With DFT (r2SCAN), we obtain for an In atom (neighbours O at 2.11, 2.17, 2.20, 2.25 and 2.30 Å; H at 1.92 Å; nearest metal Ga at 3.11 Å; 1.92 Å from the defect) at an O vacancy holding one H (charge +1; as H on metal; the missing O was bonded to 3 In and 1 Ga; nearest metals In at 2.2 Å, Ga at 2.3 Å, In at 2.3 Å, In at 2.7 Å and Ga at 3.6 Å) in am-InGaZnO4 (remark: not checked against measurements; a learned potential made the glass; without the cell's charged background, about 0.2 eV higher per unit of positive charge; with the core hole its sign may differ) an initial-state In 1s core-level shift (CLS) from the mean In binding energy in the defect-free film of 0.09 eV and an initial-state In 1s core-level binding energy shift relative to the same atom in the defect-free structure of -0.01 eV.